Simulation summary

Tm5Re2O12 (C2/m) was studied in r2SCAN meta-GGA, where its Bader volume averaged over Tm sites equals 12.3 Å³, its Bader volume averaged over Re sites equals 10.1 Å³ and its Bader volume averaged over O sites equals 13.0 Å³.
cubic AuInCr4S8 (F-43m) was studied in r2SCAN meta-GGA, where its net magnetization equals 0.86 μB/atom.